compound	space group	case	functional	V/N [A^3/atom]
MnCoW2O8	P2, #3	-0.75% [001] uniaxial strain	PBEsol	10.8
RuAl2	I4/mmm, #139	8 GPa	PBE	13.4
CuPt-type GaSb0.5As0.5	-	-	optB88-vdW	26.8
MnVNP	Cc, #9	biaxially strained by -0.8% in the (001) plane	LDA	10.5
GeOS	P4/nmm	-	LDA+U	13.1
Cd2Hg2Se3Te	Pm	-	MACE-MPA-0 (machine-learned potential)	32.2
MgPbO3	R3c, #161	-	PBE	12.6
IrCo	R-3m, #166	-	r2SCAN	12.8